We ran RPBE//rev-vdW-DF2 on the formation of Al(CH₃)* and CH₃CH(CH₂)CH₃* from Al(CH₃CH(CH₂)CH₃)(CH₃)* on the Al-terminated γ-TiAl(110) slab (remark: this method puts whole depositions too far uphill) and found that its reaction energy relative to isolated adsorbed species, without coadsorbate interactions is -0.21 eV.
When Ni(EtCp) adsorbed on Ni/Si-terminated NiSi(010) (axes b < a < c) is calculated with RPBE//rev-vdW-DF2 (remark: the same calculation in rev-vdW-DF2 missed its lab check), the ΔEf (vs. Ni(s), CH₄(g), H₂(g)) is 7.19 eV.
When the Σ19 (32-50)[0001] symmetric tilt grain boundary in hcp Hf is calculated with RPBE (remark: not checked against measurements; the work of separation may be too high; may not be converged; may depend on the cell's size), the work of separation is 3.02 J m-2.
When Ti substituting for Si at the (0001) triple Shockley-type stacking fault, (5,3) in Zhdanov notation, in hexagonal SiC (space group No. 186) (4H polytype, Zhdanov numbers counted towards the Si face, charge 0, relative to its cubic site in the bulk) is calculated with r2SCAN (VASP) (remark: not checked against measurements), the relative defect energy ΔE at a cubic (k) site 0.9 Å from the fault mid-plane towards the anion-polar face is 0.085 eV, the segregation energy in a hexagonally stacked layer 1.6 Å from the fault centre towards the cation face is 0.103 eV, the relative defect energy ΔE at a cubic (k) site 3.5 Å from the fault mid-plane towards the anion-polar face is 0.091 eV, the segregation energy in a cubic-stacked layer 4.1 Å from the fault centre towards the cation face is 0.008 eV and the segregation energy in a hexagonally stacked layer 14.2 Å from the fault centre towards the cation face is 0.110 eV.
We ran r2SCAN+rVV10 on pyrrole adsorbed on bare CoSi2(111), ending in a Si-Co-Si trilayer (coverage 0.91 per nm², intact) and found that its net atoms-in-molecules (Bader) charge on the adsorbate is 0.07 e and its Δφ upon adsorption is -1.16 eV.
When the etch step (*O)2SiF2 + HF(g) → (*O)SiF3 + *OH (HF breaking the Si-O back bond) on α-quartz SiO₂(0001) surface with 9.7 F atoms/nm² (1.44 nm² cell) is calculated with r2SCAN+rVV10, the change in the slab's outward dipole per simulation cell on going from the unreacted surface to the saddle point is -0.09 e Å and the change in the slab's outward dipole per simulation cell from the unreacted surface to the products before desorption is -0.04 e Å.
When the vacancy-magnesium pair (V(N)–Mg(Si)) in beta-Si₃N₄ (space group No. 176) (charge -2, spin 1/2, on the N site with 3 Si at a mean 1.73 Å, about Cs symmetry, nucleus: N with 2 Si at 1.66 Å and 1 Mg at 2.00 Å, 3.05 Å from the atom with the most spin) is calculated with HSE06 hybrid DFT, the isotropic part of the nitrogen-14 hyperfine tensor is 6.78 MHz, the dipolar hyperfine coupling T of ¹⁴N (A∥ = A_iso + 2T) is 0.73 MHz, the atomic spin population (Voronoi partitioning) is 0.018 electrons, the integrated s spin density inside the atomic PAW sphere is 0.002 electrons and the p-orbital spin population in the atom's PAW sphere is 0.008 electrons.
We ran DFT (PBEsol) on polar orthorhombic (Pca21) Hf0.5Zr0.5O2 with uncompensated vacancies on 3.12% of the O sites (stress-free, one quasi-random Hf16Zr16O62 cell, single domain, axis 1 the long one and 3 along the polarization as counted from fluorite) (remark: not checked against measurements) and found that its elastic modulus C44 is 86 GPa, its elastic modulus C55 is 89 GPa and its elastic modulus C66 is 128 GPa.
We ran r2SCAN+rVV10 on tetragonal P42/nmc ZrO₂ with Al substituting 6.25% of the cation sites and charge-compensating vacancies on 1.56% of the O sites (clamped to the polar phase's (001) plane at -3% biaxial strain, in its own lowest orientation, one quasi-random Zr30Al2O63 cell) (remark: not checked against measurements) and found that its theoretical E_gap (counting any defect levels) is 4.2 eV.
We ran TASK on an N vacancy near the interface of Si3N4 on the polar faces of GaN (3.7 Å into the amorphous Si3N4 from interface 1, the Ga face, (0001), of GaN against Si3N4, at a site bonded to 3 Si) (remark: one site in one model; shallow levels aren't counted; the defect moves or rebonds away from this site; includes a wider rearrangement of the stack) and found that its stable charge state q at EF = EV (GaN) is 1 e and its stable charge q at the GaN conduction-band edge Fermi level position is -1 e.
When the reaction P=O + HF → P(F)-OH of one molecule with one P=O bond in B- and P-doped silica glass with B:P:Si = 3:2:14 (simulated as Si₂₈B₆P₄O₇₅) (at one 1.45 Å bond picked as typical, with the attacked P bonded to O at 1.45, O at 1.57, O at 1.57 and O at 1.58 Å, and the double bond's O to P at 1.45 Å, the 2nd of 2 such) is calculated with r2SCAN on r2SCAN+rVV10 geometries (remark: barely checked against measurements; the glass is a bond-switching model; probably about 0.2 eV too low, to judge by coupled cluster on molecules), the E(TS) − E(free molecule) − E(empty glass) is 0.45 eV and the activation energy relative to the molecule's lowest-energy state next to the bond is 1.21 eV.
We ran rev-vdW-DF2//r2SCAN+rVV10 on the reaction O-H* + Ru(tmm)(CO)3 → O-Ru(CO)3(tmm·H)* (Ru(tmm)(CO)3 = tricarbonyl(trimethylenemethane)ruthenium) at a full inhibitor layer of aniline (bound by aniline + OH* → C6H6N* + H2O; 3.8 per nm²), less one molecule per cell, on amorphous-like RuO₂ layer on Ru(0001) with 3.8 surface OH per nm² (modelling Ru's native oxide) (1.57 nm² cell) (remark: not checked against measurements; its electronic state is in doubt; one patch of a glass that a learned potential made) and found that its ETS − E(separated reactants) is 0.68 eV, its Ea from the adsorbed state is 1.46 eV and its ΔETS, inhibited minus uninhibited surface, each at its best site is 0.58 eV.
When CH₃(a) → CH₂(a) + H(a) on Al₃Sc(111)-Al/Sc is calculated with harmonic transition-state theory on RPBE//rev-vdW-DF2, the log10(k1/s⁻¹), forward step, T = 200 °C is 2.6, the log10(k1/s⁻¹), forward step, T = 300 °C is 4.3, the log10(k1/s⁻¹), forward step, T = 400 °C is 5.6 and the log10 of the backward rate constant in site⁻¹ s⁻¹ at 300 °C and unit coverages is 2.5.
When the gas-phase reaction e + PH(OH) → P(OH) + H⁺ + 2e is calculated with PBE0-D3(BJ)//ωB97X-D3(BJ) (remark: not checked against measurements), the thermochemical reaction threshold ΔE(0 K) is 16.67 eV.
We ran r2SCAN meta-GGA on germanium on the yttrium site (Ge(Y)) in C-type Y₂O₃ (charge +1, on the Y site with 6 O at 2.25 to 2.33 Å, atom: Y with 6 O at 2.21 to 2.54 Å, 4.0 Å from the defect) and found that its ground-state partial charge on yttrium from Bader analysis is 2.20 e and its Δq_Bader(Y) relative to the pristine bulk is 0.00 e.
We ran PBEsol on r2SCAN+rVV10 geometries on a free-standing (001) slab of polar orthorhombic (Pca21) ZrO₂ with 4 cation layers (polar axis c, with 1 × (OH⁻ added on the positive face and H⁺ added on the negative face) per 27 Å² cell) (remark: not checked against measurements) and found that its surface formation energy (mean of both faces, relative to the crystal and free H2O at 0 K) is 1.1 J m-2, its ΔE vs. bulk m-phase (P21/c) and free H₂O at 0 K is 526.1 meV per cation and its energy of the parent bulk crystal relative to the bulk monoclinic (P21/c) phase is 52.3 meV per cation.